Calculated properties

Ba2ZnO3 (C2/c), (001) surface, 18.7 Å film by rigid-ion Morse (force field) => surface energy γ 0.91 J/m2